DFT results

DFT-PBE run on NiCo2S4 (nickel cobalt sulphide) (I41/amd), Mg_Co center, 1 in 8 finished: substitution energy = 0.04 eV
LAK run on Ga5AsSb4 (Cm) finished: volume = 29.3 Å³/atom
rSCAN run on WMoSi4 (Cmme), (110) surface, 7.8 Å film finished: work function = 4.93 eV
r2SCAN+rVV10 run on L12 AgPt3, (1 1 1) facet, 9.1 Å film (remark: doubtful: it includes the strain energy of another functional's geometry) finished: surface energy = 1.67 J/m2
DFT-PBE run on Mg2ZnO3 (Immm), (0 0 1) facet, 18.2 Å film finished: electron affinity = 2.90 eV
PBE+D3(BJ) run on As2Se3 (arsenic(III) selenide) (R-3m), two-dimensional (2D) nanosheet, 2 layers finished: electron affinity = 4.63 eV
non-SCC DFTB+LJ (tight binding) run on C (carbon) (Fd-3m), (1 1 1) facet, 6.2 Å film, hydrogen-capped finished: theoretical smallest direct gap = 8.565 eV [measured: bulk C (diamond, Fd-3m): smallest direct gap 7.4 eV (298 K)]
DFT-PBEsol run on fcc elemental magnesium, Li_Mg center, 1 in 27 finished: substitution energy = -0.06 eV
DFT-PBE run on Ga2SbBi (I-42d), Sn substituting for Bi, 1 in 8 finished: lattice constant a = 6.309 Å, lattice constant c = 12.65 Å, mean distance from the doped site to its 4 nearest neighbours = 2.671 Å, change in volume per atom = -0.722 %
DFT (r2SCAN) run on PtPdSi (F-43m), Ag_Pd center, 1 in 8 (remark: doubtful) finished: substitution energy = 1.61 eV
DFT-PBEsol run on ordered Zr0.5Ti0.5Si2 (Amm2), (0 1 0) facet, 3.6 Å film finished: work function = 4.40 eV
DFT-PBEsol run on CoAl3 (R-3m), (11-20) surface, 4.2 Å film finished: magnetic moment = 0.32 μB/atom
non-SCC DFTB+LJ (tight binding) run on BN (boron nitride) (P-6m2) (remark: doubtful) finished: electron effective mass = 0.79 m_e
DFT-PBE run on YF3 (yttrium(III) fluoride) (Pm-3m) finished: electron effective mass = 0.56 m_e
DFT-PBE run on SnGe7C4 (P3m1), P substituting for C (site 3 of 4), 8.33% P finished: density of states within about 0.4 eV of the Fermi level = 0.152 states/eV per atom
DFT-PBE run on Nb2Cr2CN (P4mm), (1 1 0) facet, 6.4 Å film (remark: doubtful: it includes the strain energy of another functional's geometry) finished: surface energy = 1.99 J/m2
DFT-PBE run on ilmenite CdSnO3 (R-3), (0001) surface, 10.0 Å film finished: electron affinity = 4.67 eV
DFT (r2SCAN) run on Ga2AlPAs2 (Cm), (010) surface, 7.9 Å film finished: mean distance to the nearest neighbour = 2.369 Å, distance between the film's outermost nuclei = 6.490 Å, shortest distance between two atoms = 2.320 Å
PET-OMat-S (machine-learned potential) run on MoN (P63/mmc), neutral N vacancy, 32-atom cell, N-rich finished: formation energy = 1.21 eV
DFT (r2SCAN) run on ordered Hf0.5Zr0.5O2 (Pmmn), (1 0 0) facet, 3.6 Å film finished: ionization potential = 6.39 eV
PW91 run on VCo4Ni3Si4 (Pm) finished: density of states within about 0.4 eV of the Fermi level = 0.812 states/eV per atom
DFT (r2SCAN) run on MgHf2O5 (Cmcm), (0 0 1) facet, 5.2 Å film finished: ionization potential = 5.69 eV
DFT (r2SCAN) run on wurtzite InN (P63mc), S substituting for N, 4.17% S finished: theoretical gap between filled and empty levels = 0.000 eV
DFT-PBEsol run on MoPAs (Cm), Mo_As[0] center (6-fold site), 36-atom cell finished: density of states within about 0.4 eV of the Fermi level = 0.434 states/eV per atom
HSE06@PBE run on CdZn2Se3 (P3m1), (11-20) surface, 8.1 Å film finished: theoretical smallest direct gap = 2.708 eV
DFT-PBEsol run on YMnAs2 (P4/nmm) finished: theoretical band gap = 0.00 eV
DFT (LDA) run on ScInAlN3 (P3m1), v_Sc[0] center, 24-atom cell finished: mean outward shift of the defect site's first shell of neighbours = 0.107 Å, largest shift of a host atom = 0.124 Å
SevenNet-0 (machine-learned potential) run on TiMoC (I-4m2) finished: formation energy = -0.64 eV/atom
DFT-PBE run on PtTe, (10-10) slab, about 7 Å thick finished: work function = 4.59 eV
DFT-PBEsol run on YTaO4 (yttrium orthotantalate) (P21), (1 0 0) facet, 5.1 Å film finished: electron affinity = 3.78 eV
PBE0@PBE run on GaSBr (Pmmn) finished: theoretical band gap = 2.97 eV
PET-OMAD-S (machine-learned potential) run on Sn3Ge3Se3TeS2 (Amm2) finished: volume = 24.1 Å³/atom